Simulation summary

Within TASK, V_O–2F complex near the interface of a-La2O3 on a-HfO2 (distance from interface 1 into the amorphous HfO2: 0.5 Å) (remark: one site in one model; one charge is only metastable; the glass itself may hold the carrier; includes a wider rearrangement of the stack; involves a charge at which the stack's own anions bond to each other; its depth differs with its charge; the same calculation in HSE06 missed its lab check) is found to have a transition level above valence band of amorphous La2O3 (+4/+3) of -0.33 eV.
Within HISS, an O vacancy near the interface of amorphous La2O3 on amorphous SiO2 (6.1 Å into the amorphous La2O3 from interface 1, at a site bonded to 4 La) (remark: one site in one model; a metastable level in HSE06; the glass itself may hold the carrier; includes a wider rearrangement of the stack; not converged with the cell's size; the same calculation in HSE06 missed its lab check) is found to have a transition level above valence band of amorphous La2O3 (+1/-1) of 4.45 eV.